Calculated properties

Within HSE06, the H_i defect in theta-alumina (charge 0, spin 1/2, about Cs symmetry, nucleus: Al with 4 O at 1.76 to 1.82 Å and 1 H at 1.98 Å, 1.98 Å from the atom with the most spin, mean of 2 alike) (remark: this charge is never the stable one; the isotropic part lacks core polarization) is found to have an isotropic ²⁷Al hyperfine coupling a of 1.31 MHz and an axial ²⁷Al hyperfine coupling b (A∥ = a + 2b) of 6.78 MHz.